First-principles data

NbTe₃ (P2₁/m); r2SCAN+rVV10; enthalpy of formation -0.39 eV per atom
CGa₂LaRe₂ (P4/mmm); r2SCAN meta-GGA; enthalpy of formation -0.35 eV per atom
PdBi (Cm); r2SCAN meta-GGA; enthalpy of formation -0.26 eV per atom
Cu₈Li₁₅Sn₆ (R3̄m); r2SCAN meta-GGA; enthalpy of formation -0.27 eV per atom
HgIn₂Pt₃ (P6̄m2); r2SCAN+rVV10; enthalpy of formation -0.44 eV per atom
AcKS₄Sn (P2₁); r2SCAN meta-GGA; enthalpy of formation -1.50 eV per atom
P₈S₃ (R3); r2SCAN+rVV10; enthalpy of formation -0.04 eV per atom
AgAl₆Ga (R3̄m); r2SCAN meta-GGA; enthalpy of formation 0.02 eV per atom
KBaBi (P63/mmc); r2SCAN+rVV10; enthalpy of formation -0.94 eV per atom
Zn4InGaO7 (P63/mmc); r2SCAN+rVV10; enthalpy of formation -1.81 eV per atom
AuLi₂Pd (I4/mmm); r2SCAN meta-GGA; enthalpy of formation -0.51 eV per atom
BaSnN2 (R-3m); r2SCAN meta-GGA; enthalpy of formation -0.20 eV per atom
SrMgH4 (Cmc21); r2SCAN meta-GGA; enthalpy of formation -0.49 eV per atom
LiMg4In (Cmmm); r2SCAN meta-GGA; enthalpy of formation -0.12 eV per atom
Al₃MgRh₄ (Im3̄m); r2SCAN meta-GGA; enthalpy of formation -1.05 eV per atom
CsSe₅Y₄ (R3̄m), no spin; r2SCAN+rVV10; enthalpy of formation -2.04 eV per atom
BH₃Li (C2/m); DFT (PBEsol); enthalpy of formation -0.35 eV per atom
GaPtRa₂ (R3m); r2SCAN meta-GGA; enthalpy of formation -0.61 eV per atom
In₈Lu₂Rh (P4/mmm); r2SCAN meta-GGA; enthalpy of formation -0.46 eV per atom
Br₂FPt (Immm); optB86b-vdW; enthalpy of formation -0.55 eV per atom
BeBiF₇Hg₂ (Cc); HSE06 hybrid DFT; enthalpy of formation -2.25 eV per atom
CaCuSi (P6̄m2); r2SCAN+rVV10; enthalpy of formation -0.42 eV per atom
Pd₂Y₃ (R3̄); r2SCAN meta-GGA; enthalpy of formation -0.73 eV per atom
ordered Ga₀.₂Al₀.₈ (Cmcm); DFT (PBEsol); enthalpy of formation 0.01 eV per atom